Formula	Symmetry	System	Method	Aggregate compressional wave velocity V_P [km s⁻¹]	Polycrystalline transverse sound velocity [km s⁻¹]	θ_D^el [K]
TiRu2Ga	#225	using the TiCo2Ga cell parameters	PET-OMat-S (machine-learned potential)	7.168	3.478	503.4